We ran GGA-PBEsol on Co₅Ge₂Si₃ (P4/mmm) and found that its net magnetization is 0.26 μ_B/atom.
We ran vdW-DF-C09 on the FeNi(001) surface (C2/m) (17.0 Å film) and found that its net magnetization is 1.65 μ_B/atom.
When Ti3Co3Si2Ge (P-6) is calculated with GGA-PBEsol, the net magnetization is 0.00 μ_B/atom.
When a slab cut parallel to the (110) plane of CoSi₂ (about 9 Å thick, with W for the outermost Si) is calculated with GGA-PBEsol, the net magnetization is 0.07 μ_B/atom.
We ran HSE on MnTe₂Zr₆ (P6̄2m) and found that its net magnetization is 0.21 μ_B/atom.
When CrGeTe2 (Pnnm) is calculated with GGA-PBE, the net magnetization is 1.00 μ_B/atom.
We ran GGA-PBE on a slab cut parallel to the (111) plane of Fe (about 8 Å thick, with Ni for the outermost Fe) and found that its net magnetization is 2.24 μ_B/atom.
We ran DFT-LDA on the GaMn₂Si(100) surface (Pmn2₁) (7.7 Å film) and found that its net magnetization is 1.24 μ_B/atom.
We ran r²SCAN on the Ni₃Pd₂(100) surface (C2/m) (7.4 Å film) and found that its net magnetization is 0.67 μ_B/atom.
When the (110) surface of Ti2MnCo (P4/mmm) (6.3 Å film) is calculated with GGA-PBE, the net magnetization is 0.31 μ_B/atom.
When the MnSe(101̄0) surface (P6₃/mmc) (9.8 Å film) is calculated with GGA-PBEsol (remark: not the ground state), the net magnetization is 2.03 μ_B/atom.
We ran r²SCAN+rVV10 on the CoFe₄(001) surface (I4/mmm) (21.1 Å film) and found that its net magnetization is 2.54 μ_B/atom.
When CoMnNi₆ (P4/mmm) is calculated with GGA-PBE, the net magnetization is 1.11 μ_B/atom.
We ran GGA-PBE on the CoMnSi(001) surface (Pnma) (10.2 Å film) and found that its net magnetization is 1.21 μ_B/atom.
When AlGa₂O₆Ti (R3) is calculated with GGA-PBEsol, the net magnetization is 0.10 μ_B/atom.
When MnCo2Pd (P4mm) is calculated with revPBE, the net magnetization is 1.84 μ_B/atom.
We ran r²SCAN on the B₈FeMn(110) surface (P2/m) (7.5 Å film) and found that its net magnetization is 0.13 μ_B/atom.
When a slab cut parallel to the (110) plane of FeRh (about 10 Å thick) is calculated with GGA-PBEsol, the net magnetization is 2.11 μ_B/atom.
When L12 Fe₃Pt is calculated with WC, the net magnetization is 1.99 μ_B/atom. When Fe3Pt (Pm-3m) is measured, the saturation moment per atom is 2.2 μB (Cu3Au (L1_2) type, ordered, extrapolated to 0 K, magnetization).
We ran LDA+U on the FLi₂MnO₂(010) surface (Cc) (4.4 Å film) and found that its net magnetization is 0.67 μ_B/atom.
We ran GGA-PBEsol on the fcc Co(111) surface (12.0 Å film) and found that its net magnetization is 1.63 μ_B/atom.
When CoMnPrSi₂ (I4̄m2) is calculated with GGA-PBEsol, the net magnetization is 0.11 μ_B/atom.
We ran GGA-PBEsol on the (001) surface of Ni (Fm-3m) (7.0 Å film) and found that its net magnetization is 0.69 μ_B/atom.
When CoFe₂Ni (P4/mmm) is calculated with DFT-LDA, the net magnetization is 1.86 μ_B/atom.
When CoMg₃O₅Zn (Imm2) is calculated with GGA-PBE, the net magnetization is 0.30 μ_B/atom.
We ran GGA-PBE on a 2D slab of HfSe₂Te₂V (Pm) (1 layer) and found that its net magnetization is 0.25 μ_B/atom.
When a slab cut parallel to the (100) plane of AsFeNa (about 14 Å thick (on the ordered crystal's own axes), with Pb for the outermost As) is calculated with r²SCAN+rVV10 (remark: doubtful: the cells may be in different spin or electronic states, so their differences needn't come from the stated change), the net magnetization is 1.01 μ_B/atom.
When the O₄VW(010) surface (Cmmm) (13.7 Å film) is calculated with GGA-PBE, the net magnetization is 0.37 μ_B/atom.
We ran revPBE on the CaCo₂P₂(100) surface (I4/mmm) (5.8 Å film) and found that its net magnetization is 0.00 μ_B/atom.
We ran GGA-PBE on a slab cut parallel to the (111) plane of Cu (about 8 Å thick, with Co for the outermost Cu) and found that its net magnetization is 0.79 μ_B/atom.
We ran rev-vdW-DF2 on a 2D slab of MnSe₃Ti (R3m) (1 layer) (remark: not the ground state) and found that its net magnetization is 0.95 μ_B/atom.
When the L10 NiPt(110) surface (3.8 Å film) is calculated with DFT-LDA, the net magnetization is 0.48 μ_B/atom.